adsorbate-free Ir(111), band of the antisymmetric C-H stretch of CH3 bonded to N (the 3rd highest in wavenumber of 3 such; 3 modes per cell) at the reacting site after the step Hf(NMe2)4 → Hf(NMe2)3* + NMe2*, 1.0 nm² cell; r2SCAN+rVV10 (remark: the product may have lower forms); mean length of the stretching bonds 1.103 Å; Cartesian force constant between the bond's two atoms (along the bond) 27.0 eV/Å²
bare Mo(110), band of the C-O stretch of O bonded to C and two Mo (the 2nd highest in wavenumber of 3 such; one mode per cell) at the reacting site after the step Ru(dmbd)(CO)3 → Ru(dmbd)(CO)2* + CO* (dmbd = 2,3-dimethylbutadiene), 1.1 nm² cell; r2SCAN+rVV10 (remark: the product may have lower forms); mean length of the stretching bonds 1.325 Å; Cartesian force constant between the bond's two atoms (along the bond) 28.8 eV/Å²
α-cristobalite SiO2(101) slab bearing 4.9 single silanols (≡Si-OH) per square nanometer of surface, band of the O-H stretch of weakly hydrogen-bonded OH bonded to Si (the lower in wavenumber of 2 such; 2 modes per cell) at the reacting site before the step O-H* + SiMe3(OMe) → O-SiMe2(OMe)* + CH4, 1.6 nm² cell; rev-vdW-DF2; mean length of the stretching bonds 0.981 Å
hydroxylated (0001) surface of α-Al2O3 at a bridging OH coverage of 15.3 nm⁻², band of the Hf-O stretch of OH bonded to Hf (mixed with the motion of the slab's own bonds; 3 modes per cell) at the reacting site before the step O-H* + O-Hf(OH)3* → (O)2Hf(OH)2* + H2O (earlier: HfCl4 binds at O-H and loses Cl as HCl, then H2O replaces the grafted group's Cl with OH, releasing HCl (three times)), 1.4 nm² cell; r2SCAN+rVV10; mean length of the stretching bonds 1.998 Å; Cartesian force constant between the bond's two atoms (along the bond) 16.1 eV/Å²